DFT results

amorphous HfO2 with 6.7×10¹⁴ OH/cm², H2O adsorbed on a full inhibitor layer of benzenethiol (bound by PhSH + OH* → C6H5S* + H2O; 4.2 per nm²), lateral cell area: 1.19 nm² by transition-state theory on rev-vdW-DF2//r2SCAN+rVV10 (remark: r2SCAN+rVV10 missed its lab check on layers' densities and losses; one patch of a glass that a learned potential made) -> Arrhenius activation energy of molecular desorption at 250 °C 0.87 eV, 150 °C rate constant for desorption as the intact molecule, as log10(k/s⁻¹) 6.2, 250 °C rate constant for desorption as the intact molecule, as log10(k/s⁻¹) 8.2, 350 °C rate constant for desorption as the intact molecule, as log10(k/s⁻¹) 9.5, 450 °C rate constant for desorption as the intact molecule, as log10(k/s⁻¹) 10.5